compound, space group, case, functional, remark, result, experimental value
KCoO2, "P4/nmm, tetragonal", biaxially strained by +1% in the (001) plane, DFT (PBEsol), not the ground state, maximum site-projected spin moment 2.664 μB; E_strain 1.579 meV per atom; average in-plane stress (tensile positive) 1.774 GPa, -
MnHgCl2, "C2/m, monoclinic", biaxially strained by +0.8% in the (010) plane, SOGGA11-X, -, maximum site-projected spin moment 4.575 μB, -
NiO, R-3m, "-3% uniaxial strain along [1-100], other dimensions held", r²SCANh, -, maximum site-projected spin moment 1.662 μB; E_strain 9.743 meV per atom; uniaxial stress σ (positive in tension) -11.85 GPa, "unstrained NiO (rhombohedral, R-3m): ordered moment = 2 μB (for Ni, neutron diffraction)"
ReWSe2Te2, "P3m1, trigonal", -, HISS, -, maximum site-projected spin moment 1.001 μB, -